Calculated properties

Compound & Space group & Functional & Density of states within about 0.2 eV of the Fermi level [states/eV per atom] \\
\hline
trigonal Sn2Te3 (tin telluride) & P-3m1, trigonal & optB88-vdW & 0.469 \\